AlCrTaC, (10-10) surface slab, slab thickness of about 8 Å, indexed in the ordered cell, Al atoms nearest the surface replaced with Si | HISS | density of states within about 0.2 eV of the Fermi energy 0.231 states/eV per atom | spin polarization near the Fermi level -3.62 % | largest atomic spin magnetic moment 2.965 μ_B